DFT results

Formula & Space group & Theory & Result \\
\hline
HgZnCdSe3 & Cc & HSE & max. Γ phonon freq. (computed cell) 204.2 cm-1; E_mix (ref. HgZn2Se3 and HgCd2Se3, both Cc) 2.418 meV/atom \\
SnSe2 & Fdd2, orthorhombic & GGA-PBEsol & max. Γ phonon freq. (computed cell) 240.2 cm-1 \\
InSb2GaAlAs5 & Cm, monoclinic & r²SCAN & max. Γ phonon freq. (computed cell) 343.6 cm-1 \\
ordered Al0.25In0.75Te & I422, tetragonal & GGA-PBEsol & max. Γ phonon freq. (computed cell) 180.5 cm-1 \\
rock-salt InAs & Fm-3m & PET-OMAD-S (machine-learned potential) & max. Γ phonon freq. (computed cell) 171.2 cm-1 \\
MgHg3O4 & Cmmm & SevenNet-l3i5 (machine-learned potential) & max. Γ phonon freq. (computed cell) 400.3 cm-1 \\
Cr2MnMo3V6 & Cmmm, orthorhombic & SevenNet-0 (machine-learned potential) & max. Γ phonon freq. (computed cell) 238.5 cm-1; E_mix (ref. V2MoCr and V2MoMn, both P4/mmm) -4.533 meV/atom \\
rock-salt MgSe & Fm-3m & r²SCAN & max. Γ phonon freq. (computed cell) 216.7 cm-1 \\